the gas-phase protolysis TiBr4 + H2O2 → Ti(OOH)Br3 + HBr by transition-state theory with Eckart tunneling on ωB97M-V//ωB97X-D3(BJ) (remark: this method missed its lab check on rates) => log10 of the rate constant in cm³ molecule⁻¹ s⁻¹ (100 °C, high-pressure limit) -17.4, log10 of the rate constant in cm³ molecule⁻¹ s⁻¹ (200 °C, high-pressure limit) -16.8, log10 of the rate constant in cm³ molecule⁻¹ s⁻¹ (300 °C, high-pressure limit) -16.3, log10 of the rate constant in cm³ molecule⁻¹ s⁻¹ (400 °C, high-pressure limit) -15.9